DFT results

When the reaction Si-CH3 + NH3 → Si-NH2 + CH4 of one molecule with one Si-CH3 bond in porous organosilica glass (SiCOH) with Me/Si = 2/3 (simulation cell: Si27C18O45H54) (one bond selected for low E_TS, r = 1.84 Å, θ(Si–C–X) = 109°/112°/112°, nearest neighbors of attacked Si: 3 O and 1 C, of leaving C: 3 H and 1 Si) is calculated with r²SCAN on r²SCAN+rVV10 geometries (remark: the same calculation in r2SCAN+rVV10 missed its lab check on reaction energies; the glass is a bond-switching model), the overall reaction energy from the separated molecule and glass to the reacted glass and gaseous by-product (negative if exothermic) is -0.73 eV.
We ran ωB97M-V//ωB97X-D3(BJ) on gaseous MoCl(CO)3 (name: tricarbonylchloromolybdenum) and found that its Mo-centred 4d character of the orbital holding the additional electron in the structurally relaxed anion is 64 %, its O-centred 2p character of the orbital holding the additional electron in the structurally relaxed anion is 20 %, its C-centred 2p character of the orbital holding the additional electron in the structurally relaxed anion is 12 % and its RMS radius of the excess-electron orbital in the relaxed anion is 1.8 Å.
When gaseous In(AsH3) (name: (arsine)indium) is calculated with ωB97M-V without VV10//ωB97X-D3(BJ) (remark: not checked against measurements), the mean electronic polarisability at zero frequency is 17.0 Å³.
When zinc-blende-type ZnO alloyed with Cd at a cation fraction of 4.17% (zero pressure, one Zn46Cd2O48 SQS) is calculated with r2SCAN (remark: not checked against measurements), the a is 4.573 Å.
We ran ωB97M-V//ωB97X-D3(BJ) on the protonolysis reaction WCl6 + (CH3)2NNH2 → W(CH3N(CH3)NH)Cl5 + HCl in the gas phase (remark: this method missed its lab check on activation energies) and found that its H(TS) − H(separated reactants) at 298 K on the singlet (S = 0) surface is 52.1 kJ/mol.
When the reaction B-N + HF → B-F + H-N of one molecule with one B-N bond in amorphous BN with sp² bonding (at a typical 1.46 Å bond making B–N–B angles of 121° and 129°, target B bonded to 3 N, leaving N to 3 B) is calculated with rev-vdW-DF2 on r²SCAN+rVV10 geometries (remark: not checked against measurements; the glass is a bond-switching model), the pre-reaction complex (PRC) formation energy from the free gas molecule and the empty glass host is -0.44 eV.
When a surface Mo atom (bonded to 10 Mo, and to Al of the adsorbate; level with the adsorbate-free surface's top heavy atom; one of 2 alike) beside the adsorbed product of the step AlMe2* → AlMe* + Me* (earlier: AlMe3 monomer dissociates at its bond to Me) on clean Mo(110) surface (0.89 nm⁻² coverage) is calculated with RPBE ΔSCF on r²SCAN+rVV10 geometries (remark: its lab check passed, but had no case like this; the product may have lower forms), the E_B(Mo 3d5/2) (E_F = 0, calibrated to one experimental line) is 227.53 eV and the Mo 3d5/2 chemical shift referenced to the substrate's own Mo 3d5/2 line is -0.36 eV.
When the gas-phase reaction ZrCl2(OiPr)2 → ZrCl2(OiPr) + OiPr is calculated with a collision-limit estimate on CCSD(T)//PBE0-D3(BJ) (remark: not checked against measurements), the log10(k∞,max/s⁻¹) at 200 °C is -34.8, the log10(k∞,max/s⁻¹) at 300 °C is -25.2 and the log10(k∞,max/s⁻¹) at 400 °C is -18.4.
We ran HSE06+D3(BJ)//r²SCAN+rVV10 on Mo_2 cluster on monolayer MoSe2 (most stable structure located, not reacted with the substrate) (remark: the same calculation in r2SCAN+rVV10 missed its lab check; rests on an intact structure that is metastable against reacting with the surface) and found that its E_b/n relative to isolated adatoms (positive = attractive) is 0.86 eV, its adatom detachment energy (one atom, final state an isolated adatom) is 1.72 eV and its per-atom atomisation energy of the adsorbed cluster into gas-phase atoms, leaving the clean slab is 2.11 eV.
When an In_B center in c-boron monoarsenide (charge-neutral) is calculated with r²SCAN + T-matrix and Boltzmann transport (remark: this method missed its lab check), the defect density threshold for 10% suppression of κ_ph at T = 300 K is 4.7e+17 cm^-3 and the defect density threshold for 50% suppression of κ_ph at T = 300 K is 5e+18 cm^-3.
We ran detailed balance with unit sticking on optB88-vdW//rev-vdW-DF2 on C2H4 adsorbed on RhSi(011) (MnP type, b < a < c setting) with Si termination (remark: the same calculation in rev-vdW-DF2 missed its lab check on binding energies) and found that its log₁₀ of the desorption rate coefficient in s⁻¹ at 200 °C is 6.2, its log₁₀ of the desorption rate coefficient in s⁻¹ at 300 °C is 8.1 and its log₁₀ of the desorption rate coefficient in s⁻¹ at 400 °C is 9.3.
When an O vacancy holding two H (charge +1; as two H on metals; the missing O was bonded to 2 Ga and 1 Zn; nearest metals Ga at 1.7 Å, Zn at 1.8 Å, Ga at 2.9 Å, Zn at 3.5 Å and Zn at 3.5 Å) in amorphous gallium-zinc oxide (1:5 Ga:Zn) is calculated with r2SCAN (remark: not checked against measurements; a learned potential made the glass; this form is never the stable one in HSE06), the standard deviation σ of the entire In, Ga and H hyperfine pattern in ESR is 14.9 mT, the RMS field spread σ_B of the whole In, Ga and H EPR hyperfine pattern about its center of gravity (largest single-nucleus contribution excluded) is 1.6 mT and the fractional spin participation ratio in a supercell of approximately 150 atoms is 0.046.